Calculated properties

Crystal & Case & Theory & Remark & Result \\
\hline
α-cristobalite SiO$_{2}$(101) at a single-silanol coverage of 4.9 groups/nm² & etch step H(g) → H (on the site's own Si), with the surface's Si-C parted (the first reaction of H• near the Si-O back bond of (*CH2)2(*O)SiF; CH2 in place of two of the site's O neighbours), 1.63 nm² cell & HSE06-D3(BJ)//r²SCAN+rVV10 with a CCSD(T) cluster correction & not checked against measurements & binding energy of the reactant to the surface (negative if bound) -0.07 eV; E(product) − E(separated reactants) 0.16 eV \\
Ge(110) surface covered with adsorbed hydrogen & reaction GeH3SiH3(g) + H* → GeH3* + SiH4(g) (exchange with a surface group; the molecule's Ge atom gives one of its own H atoms to the leaving group, and takes the surface's) at a surface Ge atom, 1.36 nm² cell & RPBE//r²SCAN+rVV10 & not checked against measurements & binding energy before reaction (negative if bound) 0.17 eV; net reaction energy including product desorption, from separated reactants to separated products -0.07 eV; reaction energy excluding product desorption (separated reactants to adsorbed products) 0.01 eV; desorption energy E$_{des}$ (gaseous product) -0.08 eV \\
β-Si$_{3}$N$_{4}$(0001) (NH$_{2}$: 6.0/nm², NH: 6.0/nm²) & reaction Al-N-H* + AlCl3 → Al-N-AlCl2* + HCl (next cycle's ligand exchange; following N-H* + AlMe3 → N-AlMe2* + CH4 and then N-AlMe2* + NH3 → N-AlMe(NH2)* + CH4 and then N-AlMe(NH2)* + NH3 → N-Al(NH2)2* + CH4; the grafted Al is bonded to one N and two NH2 of the surface), 1.50 nm² cell & HSE06-D3(BJ)//r²SCAN+rVV10 & not checked against measurements & initial-state adsorption energy ΔE$_{ads}$ (negative if energetically favourable) -2.89 eV; reaction energy after byproduct desorption, relative to the separated reactants -1.14 eV; energy change on going from infinitely separated reactants to surface-bound products, before any desorb -2.05 eV; desorption energy of the gaseous byproduct 0.91 eV \\
otherwise H-passivated Si(001)-2×1 surface & reaction Si3H8(g) → Si3H7* + H* (dissociative adsorption) at neighbouring atoms of two dimers in one row (bare Si and bare Si), 2.36 nm² cell & r²SCAN+rVV10 & not checked against measurements & binding energy before reaction (negative if bound) -0.57 eV; energy of the product relative to the separated reactants -2.68 eV \\